Simulation summary

We ran HSE06+D3(BJ) on a Se vacancy with added 2 F near the interface of amorphous HfO2 on monolayer WSe2 (1.6 Å from interface 1 in monolayer WSe2) (remark: one site in one model; not checked against measurements) and found that its binding energy (positive if bound) relative to 2 separate atoms of interstitial F 1.8 Å into the amorphous HfO2 (Fermi level at the VBM of monolayer WSe2) is 2.22 eV, its binding energy (positive if bound) relative to 2 separate atoms of interstitial F 1.8 Å into the amorphous HfO2 (Fermi level at mid-gap of monolayer WSe2) is 0.48 eV and its binding energy (positive if bound) relative to 2 separate atoms of interstitial F 1.8 Å into the amorphous HfO2 (Fermi level at the CBM of monolayer WSe2) is -1.06 eV.